When a Co dopant on a Ni site (CoNi) in Sc₄IrNiCu₂ in R3̄m, rhombohedral (1 in 4) is calculated with r2SCAN+SOC, the density of states within about 0.4 eV of the Fermi level is 0.626 states/eV per atom.
When TaMoC₂ in P2, monoclinic is calculated with OFR2, the density of states within about 0.4 eV of the Fermi level is 0.596 states/eV per atom.
When a neutral La-site vacancy (VLa) in LaScGa₂ in P4/mmm, tetragonal (32-atom cell) is calculated with DFT (PBEsol), the density of states within about 0.4 eV of the Fermi level is 0.637 states/eV per atom.
We ran rVV10 on ZrReSe₄ in C2/m, monoclinic and found that its density of states within about 0.4 eV of the Fermi level is 0.515 states/eV per atom, its shear modulus (Hill average) is 17.59 GPa, its Young's modulus (Hill average) is 46.21 GPa and its Poisson's ratio (Hill average) is 0.313.
We ran DFT (LDA) on Cu₂SnTe₃ in Imm2, orthorhombic and found that its density of states within about 0.4 eV of the Fermi level is 0.241 states/eV per atom.
We ran mTASK on a neutral Sb interstitial in Sc4C2SbP in P-6m2 (32-atom cell) and found that its density of states within about 0.4 eV of the Fermi level is 0.160 states/eV per atom.
We ran DFT (r2SCAN) on CaFe₂Si₂ in I4/mmm, tetragonal and found that its density of states within about 0.4 eV of the Fermi level is 0.508 states/eV per atom, its spin polarisation near the Fermi level is 13.32 % and its largest spin moment on one atom is 2.261 μB.
We ran HSE12s on ZrCoNiIn in F4̄3m, cubic and found that its density of states within about 0.4 eV of the Fermi level is 0.257 states/eV per atom, its spin polarisation near the Fermi level is 5.59 % and its largest spin moment on one atom is 1.875 μB.
We ran DFT (LDA) on a freestanding sheet of AgBrCl and found that its density of states within about 0.4 eV of the Fermi level is 0.790 states/eV per atom.
We ran hybrid DFT (HSE06) on a Ti dopant on a Nb site (TiNb) in a sheet of NbAsSe₅ (1 in 4) and found that its density of states within about 0.4 eV of the Fermi level is 0.271 states/eV per atom.
When a neutral Al vacancy (4-fold site) in ScNi2Al3 in P63/mmc (48-atom cell) is calculated with DFT (PBEsol), the density of states within about 0.4 eV of the Fermi level is 0.422 states/eV per atom.
We ran DFT (r2SCAN) on neutral antisite Al on the Ni sublattice (AlNi) (next to 3 Al, 4 Hf and 4 Ni) in Hf₂Ni₃CuAl₂ in P3m1, trigonal (32-atom cell) and found that its density of states within about 0.4 eV of the Fermi level is 0.443 states/eV per atom.
We ran HISS on Sc₃Ir₂NiSn₃ in P6̄2m, hexagonal (remark: doubtful) and found that its density of states within about 0.4 eV of the Fermi level is 0.150 states/eV per atom.
When a neutral Zr-site vacancy (VZr) (8-fold site) in Zr₁₀In₃Bi₃ in P6̄2m, hexagonal (32-atom cell) is calculated with DFT (r2SCAN), the density of states within about 0.4 eV of the Fermi level is 0.680 states/eV per atom.
We ran DFT (r2SCAN) on Be₂Hf in P6/mmm, hexagonal and found that its density of states within about 0.4 eV of the Fermi level is 0.510 states/eV per atom.
We ran DFT (r2SCAN) on a neutral In vacancy in AgIn2Ga9 in P4/mmm (24-atom cell) and found that its density of states within about 0.4 eV of the Fermi level is 0.383 states/eV per atom.